Calculated properties

formula, symmetry, system, functional, remark, result
tetragonal Zr3Te2, I4/mmm, "+3% biaxial strain in the (001) plane, other dimensions held", MS-PBEl, -, density of states within about 0.2 eV of the Fermi level 0.506 states/eV per atom
trigonal TiTa2S2Se4, P3m1, -, rMS-RPBEl, -, density of states within about 0.2 eV of the Fermi level 0.687 states/eV per atom
WPt4Ir3, I4/mmm, -, rev-vdW-DF2, -, density of states within about 0.2 eV of the Fermi level 1.044 states/eV per atom
orthorhombic MnFe5Pd2, Pmmm, -, vdW-DF2, -, density of states within about 0.2 eV of the Fermi level 0.909 states/eV per atom; spin polarisation near the Fermi level -61.95 %; largest spin moment on one atom 3.521 μB
hexagonal AuCuFe2O4, P-6m2, -, PBEsol, doubtful: it relaxed to a cell whose proportions differ from the given one's by over 8%, density of states within about 0.2 eV of the Fermi level 0.865 states/eV per atom; spin polarisation near the Fermi level -90.66 %; largest spin moment on one atom 1.013 μB
orthorhombic In2Al2NAs3, Pmm2, -1% uniaxial strain along [001], mBEEF, -, density of states within about 0.2 eV of the Fermi level 0.021 states/eV per atom
rhombohedral CrB3, R-3m, -, TM, -, density of states within about 0.2 eV of the Fermi level 0.163 states/eV per atom
tetragonal IrPd2, I4/mmm, on the lattice of CoPd2, LDA, -, density of states within about 0.2 eV of the Fermi level 1.600 states/eV per atom; mean Fermi velocity 3.545 10⁵ m/s
hexagonal Ta2NbN3, P-6, +0.75% biaxial strain in the (0001) plane, LAK, -, density of states within about 0.2 eV of the Fermi level 0.087 states/eV per atom
rhombohedral PdZrF6, R-3, -, PBEsol, doubtful: it relaxed to a cell whose proportions differ from the given one's by over 8%, density of states within about 0.2 eV of the Fermi level 0.927 states/eV per atom
orthorhombic ordered Mo0.5W0.5Ge2, Cmmm, -, PBEsol, -, density of states within about 0.2 eV of the Fermi level 0.267 states/eV per atom
tetragonal PbCdSTe, I-4m2, -, PBEsol, -, density of states within about 0.2 eV of the Fermi level 0.107 states/eV per atom